Crystal  Space group  Case  Theory  Remark  Result  lab value
InGaPSb  Pmm2  +2% biaxial strain in the (001) plane  CHGNet 0.3.0 (machine-learned potential)  doubtful: it relaxed to a cell whose proportions differ from the given one's by over 8%  E_strain 1.652 meV/atom; mean biaxial stress (tension positive) 0.462 GPa  -
cubic spinel Mn3O4  Fd-3m  -  LDA+U  -  total magnetic moment per atom 0.4 μ_B/atom  Mn3O4 (spinel): saturation moment per atom 0.264 μB (4 K)